We ran r2SCAN+rVV10 on the rhombohedral Bi4Se3 (0001)/tetragonal Hf3Te2 (001) interface and found that its work of interfacial separation is 0.361 J/m2, its shortest interatomic distance across the interface is 3.74 Å and its contact potential difference Φ(Bi4Se3) − Φ(Hf3Te2) is 0.424 eV.
We ran r2SCAN+rVV10 on the cubic VN (100)/orthorhombic BiInO3 (110) interface (remark: this method failed a lab check: work of separation) and found that its work of interfacial separation is 0.780 J/m2.
When the tetragonal Sn (110)/orthorhombic Nb3B4 (001) interface is calculated with r2SCAN+rVV10, the work of interfacial separation is 3.16 J/m2, the shortest interatomic distance across the interface is 2.79 Å and the contact potential difference Φ(Sn) − Φ(Nb3B4) is 0.451 eV.
We ran r2SCAN+rVV10 on the cubic Rb2TeCl6 (110)/cubic GaAs (110) interface and found that its work of interfacial separation is 0.602 J/m2, its shortest interatomic distance across the interface is 2.27 Å and its potential step due to the interface dipole is -0.683 eV.
We ran r2SCAN+rVV10 on the delafossite PtCoO2 (01-12)/hexagonal Hf (0001) interface and found that its work of interfacial separation is 4.68 J/m2, its shortest interatomic distance across the interface is 2.16 Å and its contact potential difference Φ(PtCoO2) − Φ(Hf) is 0.401 eV.
When the orthorhombic Sb2S3 (100)/perovskite GdGaO3 (001) interface is calculated with r2SCAN+rVV10, the work of interfacial separation is 0.704 J/m2, the shortest interatomic distance across the interface is 2.20 Å and the potential step due to the interface dipole is -0.00588 eV.
When P-3m1 SrZn2As2(0001) on P-3m1 CaCd2As2(0001), fit 3 is calculated with r2SCAN+rVV10, the work of interfacial separation is 1.28 J/m2, the shortest interatomic distance across the interface is 2.69 Å and the potential step due to the interface dipole is 0.615 eV.
When the δ-Ni2Si (100)/tetragonal Hf3Ge2 (100) interface is calculated with r2SCAN+rVV10, the work of interfacial separation is 4.66 J/m2, the shortest interatomic distance across the interface is 2.46 Å and the contact potential difference Φ(Ni2Si) − Φ(Hf3Ge2) is 1.16 eV.
We ran r2SCAN+rVV10 on the L12 ThRh3 (111)/hexagonal Pd2Si (0001) interface and found that its work of interfacial separation is 3.28 J/m2, its shortest interatomic distance across the interface is 2.27 Å and its contact potential difference Φ(ThRh3) − Φ(Pd2Si) is -0.850 eV.
When the rhombohedral Y2C (10-14)/orthorhombic YAlO3 (001) interface is calculated with r2SCAN+rVV10 (remark: this method failed a lab check: work of separation), the work of interfacial separation is 1.77 J/m2.
We ran r2SCAN+rVV10 on the δ-Ni2Si (001)/chalcopyrite CuInTe2 (110) interface (remark: this method failed a lab check: work of separation) and found that its work of interfacial separation is 1.59 J/m2.
We ran r2SCAN+rVV10 on the rhombohedral YI3 (0001)/stannite Ag2ZnSnS4 (001) interface and found that its work of interfacial separation is 0.275 J/m2, its shortest interatomic distance across the interface is 3.06 Å and its potential step due to the interface dipole is -0.575 eV.
When the chalcopyrite CuBS2 (103)/cubic InSb (100) interface is calculated with r2SCAN+rVV10, the work of interfacial separation is 0.635 J/m2, the shortest interatomic distance across the interface is 2.48 Å and the potential step due to the interface dipole is 0.345 eV.
When the tetragonal CoPt (100)/antifluorite Na2Te (110) interface, coincidence cell 2 is calculated with r2SCAN+rVV10 (remark: this method failed a lab check: work of separation), the work of interfacial separation is 1.46 J/m2.
We ran r2SCAN+rVV10 on the cubic NiAl (110)/L21 Co2FeAl (110) interface and found that its work of interfacial separation is 4.65 J/m2, its shortest interatomic distance across the interface is 2.42 Å and its contact potential difference Φ(NiAl) − Φ(Co2FeAl) is -0.00774 eV.
We ran r2SCAN+rVV10 on I-42d ZnGeAs2(100) on Pm-3m SrTiO3(110), fit 3 and found that its work of interfacial separation is 0.719 J/m2, its shortest interatomic distance across the interface is 1.84 Å and its potential step due to the interface dipole is 0.709 eV.